Simulation summary

CaLaHOCl2 [P4/nmm] by HSE06 → scattering efficiency of the strongest Raman line above 50 cm⁻¹ in HSE06 62.7 10⁻⁹ per cm and steradian, scattering efficiency of all the Raman lines above 50 cm⁻¹, longitudinal ones aside, in HSE06 203.2 10⁻⁹ per cm and steradian, share of the strongest Raman line in the spectrum's area, in HSE06 31 %, highest vibration at Γ, without the longitudinal shift, in HSE06 1031 cm⁻¹